Calculated properties

DFT (PBEsol) run on Cu2PtSc3 (P2/m, #10) finished: D(E) averaged from about 0.4 eV below to about 0.4 eV above E_F = 0.709 states/eV per atom, highest zone-center phonon frequency of the computed cell = 253.0 cm-1
HSE06 hybrid DFT run on Cr4MnCaSe8 (F-43m, #216), under uniaxial strain of -1% in the [111] direction (remark: without LO-TO splitting) finished: top zone-centre optical mode = 292 cm-1